1. MoAl3B8 (R-3m): DFT (r2SCAN) enthalpy of formation -0.12 eV/atom
2. CaSbIO₇ (Imma): r2SCAN+rVV10 enthalpy of formation -1.40 eV/atom